Simulation summary

Compound & Case & Functional & Remark & Relaxation volume [Å^3] & Slope of the defect formation energy versus biaxial strain in the (111) plane (tensile positive) [meV/%] & Strain derivative of the defect formation energy under uniaxial tension along [100] [meV/%] \\
\hline
fcc gold & substitutional scandium (ScAu) & RPBE & the same calculation in PBEsol missed its lab check & 1.8 & -8 & -1 \\